DFT results

crystal, case, theory, remark, XPS chemical shift of Zr 3d5/2 from the substrate component [eV]
pristine (-111) facet of m-ZrO2, "surface Zr atom (bonded to 6 O, and to 2 Br of the adsorbate; 1.3 Å below the adsorbate-free surface's top heavy atom) beside reacted Br2 (split into Br (on Zr) and Br (on O and Zr)), coverage 0.75 per nm²", HSE06 ΔSCF on r2SCAN+rVV10 geometries, "its lab check passed, but had no case like this; other products may be lower; less sure for a transition metal in a compound", 0.03